## hydroxylated (101) face of α-cristobalite SiO2 with 4.9 OH nm⁻² present as single silanols, band of the O-H stretch of hydrogen-bonded OH bonded to Si (one mode per cell) at the reacting site before the step O-HfCl2(OH)* + H2O → O-HfCl(OH)2* + HCl (earlier: HfCl4 binds at O-H and loses Cl as HCl, then H2O replaces the grafted group's Cl with OH, releasing HCl), lateral cell size 1.6 nm²
rev-vdW-DF2 results
remark: not checked against measurements
infrared intensity I⊥ (per cell, field perpendicular to the surface plane): 260 km/mol

## interstitial H in amorphous SnO2, 156-atom sample no. 6
HSE06 (relaxed in HSE06) results
remark: a learned potential made the glass; not checked against measurements; the RPA puts such levels lower in energy
level depth EC − ε(+1/-1) with each charge at its own most stable site (charge -1 limited to the hydride form): -1.14 eV
thermodynamic (+1/-1) level measured downwards from the conduction band minimum, with the site optimized separately for each charge state: -0.50 eV

## the fourth intermediate in the aqueous cleavage of the Si-O bond of SiF3-OZr(OH)3 (a cluster model of a silicate of Zr) by HF, 3 further explicit waters, etchant at 1 mol/L, associative path; at this point: adduct
ωB97M-V/SMD//B3LYP-D4 results
bond order (Wiberg) of the Si–O linkage to the departing fragment: 0.45
intrinsic atomic orbital (IAO) charge on the Si center: 1.97 e
IAO-derived partial atomic charge on the O being displaced: -0.82 e

## elementary step *HCl → *Cl + *H on the Al-terminated (10-11) surface of Ni2Al3
RPBE//rev-vdW-DF2 results
remark: not checked against measurements
ΔrE for separately adsorbed species: -2.14 eV

## amorphous Ga2O3 (a-Ga2O3), O atom (bonded to 3 Ga; 2.98 Å from the defect) at an O vacancy holding one H (charge -1; as H on metal; the missing O was bonded to 3 Ga; nearest metals Ga at 1.4 Å, Ga at 1.7 Å, Ga at 2.1 Å, Ga at 3.1 Å and Ga at 3.5 Å)
DFT (r2SCAN) results
remark: not checked against measurements; a learned potential made the glass; metals trap two of the electrons; without the cell's charged background, about 0.2 eV higher per unit of positive charge; with the core hole its sign may differ
O 1s BE shift (initial state only) vs. mean O BE of the defect-free film: -0.33 eV
initial-state oxygen 1s core-electron binding energy minus that of the same atom without the defect: -0.04 eV

## anatase TiO2 supercell of 16 formula units with 1 Ti replaced by La and 1 Li added interstitially, space group P1, fully optimized lattice, most stable atomic arrangement found
r2SCAN+rVV10 results
remark: not checked against measurements
CN_eff(Ti): 5.6
Δr_max(Ti) from the ideal site: 0.30 Å
Δr_max(O) from the ideal site: 0.70 Å
average Li–ligand bond length: 1.926 Å
minimum Li bond distance d_min: 1.887 Å
CN_eff(Li): 4.6

## non-crystalline In–Ga–Zn oxide with [In]:[Ga]:[Zn] = 2:1:3, O atom (bonded to 1 In, 1 Ga and 2 Zn; 3.12 Å from the defect) at an O vacancy holding one H (charge -1; as H on metal; the missing O was bonded to 2 In and 2 Zn; nearest metals In at 2.2 Å, In at 2.3 Å, Zn at 2.4 Å, Ga at 2.9 Å and Zn at 3.0 Å)
DFT (r2SCAN) results
remark: not checked against measurements; a learned potential made the glass; it may ionize in a larger cell; metals trap two of the electrons, and in HSE06 such forms are almost never as stable as charge +1; without the cell's charged background, about 0.2 eV higher per unit of positive charge; with the core hole its sign may differ
O 1s BE shift (initial state only) vs. mean O BE of the defect-free film: 0.77 eV
initial-state oxygen 1s core-electron binding energy minus that of the same atom without the defect: -0.01 eV

## aqueous [Bi(C2H3O2)(OH)(H2O)4]⁺, pentagonal pyramidal, singlet, ligand bound by 1 carboxyl O; ligand, in any protonation state: acetate
B3LYP-D4/C-PCM with no outer waters results
highest vibrational wavenumber in the harmonic approximation: 3826 1/cm

## zinc-blende ZnS [F-43m], interstitial H next to interstitial H, charge 0, D2d symmetry, local vibrational mode: the highest of 4, mainly a stretch of H-H
DFT (r2SCAN) results
change in harmonic vibrational wavenumber upon substituting deuterium for both hydrogen atoms in the defect: -1247.2 1/cm
harmonic frequency ratio r = ω(H,H)/ω(D,D) for the doubly deuterated defect: 1.414

## bare NiSi(010), in the setting Pnma, whose b is the shortest axis, surface Ni atom (bonded to 4 Si, and to N and Ta of the adsorbate; 0.4 Å above the adsorbate-free surface's top heavy atom) beside reacted Ta(NMe2)5 (split into C8H24N4Ta (on Ni and Si) and C2H6N (on Ni and Si)), coverage 0.44 per nm²
r2SCAN+rVV10 results
remark: the thin slab distorts; the surface is metastable, as it has a lower form; other products may be lower
length of the shortest nickel–silicon bond: 2.30 Å
Ni-Si bond length (max): 2.42 Å
length of the Ni-N bond to the adsorbed species: 2.09 Å
length of the Ni-Ta bond to the adsorbed species: 2.66 Å

## bare tetragonal SrTiO3(001), TiO2-ended, ordered monolayer of the sulfonic acid C12H26O3S (R-SO3H → RSO3* + H*, R = dodecyl, H* on a surface anion), areal density 4.95 nm⁻², 3-molecule supercell
r2SCAN+rVV10 on rev-vdW-DF2 geometries results
remark: this kind of calculation missed its lab check; such changes were mostly too negative
ΔWF upon coating (vacuum-level offset, band bending not included): -0.08 eV

## amorphous In-Zn-O with In:Zn = 2:1, O atom (neighbours In at 2.04 Å (which has 4 O), In at 2.10 Å (5 O), In at 2.34 Å (5 O), In at 2.47 Å (6 O); 2.39 Å from the defect) at an O vacancy (charge +2; the missing O was bonded to 3 In and 1 Zn; nearest metals In at 2.3 Å, In at 2.3 Å, In at 2.6 Å, Zn at 2.7 Å and In at 3.3 Å)
DFT (r2SCAN) results
remark: such values missed their lab check; a learned potential made the glass; includes a lasting rearrangement of the glass
¹⁷O QCC (C_Q): -2.18 MHz
electric field gradient asymmetry parameter: 0.15